{"compound": "Pu2MgBa3O9", "space_group": "P-3m1, trigonal", "method": "r2SCAN", "me* (∥ ab) [m_e]": 20}